Computed values

Compound  Theory  Remark  Result
silylation channel of the gas-phase MoO2F2 + Si2Cl6 reaction leading to MoO2(SiCl3)F + SiCl3F  PW6B95-D3(BJ)//ωB97X-D3(BJ)  not checked against measurements  enthalpy of activation at 298 K (singlet pathway, from separated reactants) 167.5 kJ mol⁻¹
AlF2 + GeH3F abstraction channel of the gas-phase AlF3 + GeH3 reaction  PW6B95-D3(BJ)//ωB97X-D3(BJ)  the same calculation in ωB97M-V missed its lab check on activation energies; the saddle lies below the separated products  ΔH‡(298 K) relative to separated reactants on the doublet surface 44.8 kJ mol⁻¹
gas-phase insertion TaH3Cp2 + SiF2 → TaH2(SiHF2)Cp2  r2SCAN-D4//ωB97X-D3(BJ)  the same calculation in ωB97M-V missed its lab check on activation energies  enthalpy of activation at 298 K (singlet pathway, from separated reactants) -35.8 kJ mol⁻¹
the gas-phase protolysis Ta((CH3)3CN)(N(CH3)2)3 + (CH3)3CNH2 → Ta((CH3)3CNH)((CH3)3CN)(N(CH3)2)2 + HN(CH3)2  PBE0-D3(BJ)//ωB97X-D3(BJ)  the same calculation in ωB97M-V missed its lab check on activation energies  enthalpy of activation at 298 K (singlet pathway, from separated reactants) 7.3 kJ mol⁻¹
gas-phase insertion reaction of SiHCl with SiHCl3 giving SiH2ClSiCl3  PW6B95-D3(BJ)//ωB97X-D3(BJ)  the same calculation in ωB97M-V missed its lab check on activation energies  enthalpy of activation at 298 K (singlet pathway, from separated reactants) -2.8 kJ mol⁻¹
gas-phase oxidative-addition pathway from RuCl4 + H2O to RuH(OH)Cl4  PBE0-D3(BJ)//ωB97X-D3(BJ)  the same calculation in ωB97M-V missed its lab check on activation energies; the saddle lies below the product; a ground state's spin is unsure; spin-contaminated  ΔH‡(298 K) relative to separated reactants on the triplet surface 233.4 kJ mol⁻¹
the gas-phase protolysis Ir(CH2CHCHCH2)Cp + N2H4 → Ir(CH2CHCHCH2)(NH2NH) + CpH  ωB97M-V//ωB97X-D3(BJ)  this method missed its lab check on activation energies; the saddle lies below the separated products  enthalpy of activation at 298 K (singlet pathway, from separated reactants) 144.0 kJ mol⁻¹
silylation channel of the gas-phase MoOCl3 + Si2Cl6 reaction leading to MoO(SiCl3)Cl2 + SiCl4  PBE0-D3(BJ)//ωB97X-D3(BJ)  not checked against measurements  ΔH‡(298 K) relative to separated reactants on the doublet surface 155.5 kJ mol⁻¹
gas-phase ligand exchange SiH2(CH3)2 + SiH4 → 2 SiH3CH3  ωB97M-V//ωB97X-D3(BJ)  not checked against measurements  enthalpy of activation at 298 K (singlet pathway, from separated reactants) 288.3 kJ mol⁻¹
reaction of SiCl4 with CH3C(O)OH to form SiCl3OC(CH3)(O) and HCl in the gas phase  PBE0-D3(BJ)//ωB97X-D3(BJ)  the same calculation in ωB97M-V missed its lab check on activation energies; part of the path wasn't followed, so the barrier may be higher  enthalpy of activation at 298 K (singlet pathway, from separated reactants) 50.3 kJ mol⁻¹
reaction of SiH3N(CH3)2 with PH3 to form PH2SiH3 and HN(CH3)2 in the gas phase  PW6B95-D3(BJ)//ωB97X-D3(BJ)  the same calculation in ωB97M-V missed its lab check on activation energies  enthalpy of activation at 298 K (singlet pathway, from separated reactants) 130.7 kJ mol⁻¹
gas-phase ligand exchange CpRu(CO)2Et + SiH(CH3)3 → CpRu(CO)2H + Si(CH2CH3)(CH3)3  PBE0-D3(BJ)//ωB97X-D3(BJ)  not checked against measurements; part of the path wasn't followed, so the barrier may be higher  enthalpy of activation at 298 K (singlet pathway, from separated reactants) 177.3 kJ mol⁻¹